Formula & Space group & Case & Theory & Remark & Surface energy σ [J/m^2] \\
\hline
Zr$_{3}$TaSi$_{2}$ (110) surface & Fmm2 & film thickness 6.8 Å & GGA-PBEsol & - & 2.4 \\
MgLaIrSi2 & I-4m2 & (100) surface, 8.2 Å film & vdW-DF2 & doubtful: it includes the strain energy of another functional's geometry & 1.2 \\